monoclinic BaNi2TiO6 (Cm, no. 8)
functional: r2SCAN+U
atomic volume: 11.6 A^3/atom